Computed values

| compound | space group | case | functional | work function Φ [eV] |
|---|---|---|---|---|
| Sc5Ga3 | P63/mcm | (0001) surface, ending in 2 Sc over Sc3Ga3 | r²SCAN | 2.6 |